DFT results

With AM05, we obtain for ScZr2Ge6 [P6/mmm] (remark: doubtful: it includes the strain energy of another functional's geometry) a formation energy of -0.2 eV/atom.
Calculations on CuNiSi2Zr [I-4m2] (ε_[100] = -1.2%, uniaxial) with LDA yield a calculated band gap of 0.0 eV.